DFT results

| compound | method | result |
|---|---|---|
| Cu₃Au(111) on TaN-terminated ε-Fe2N-type Ta₂N(112̄1) | r²SCAN+rVV10 | interfacial cleavage energy 3.15 J m-2; work of adhesion (capped at twice the metal surface energy) 3.15 J m-2; contact angle 20.6 °; interfacial distance 2.13 angstrom |
| Tc(101̄0) [P6₃/mmc]/TiC(100) [Fm3̄m] interface | r²SCAN+rVV10 | work of separation (WoS) 3.69 J m-2; shortest film–substrate distance 2.13 angstrom; CPD -0.0206 eV |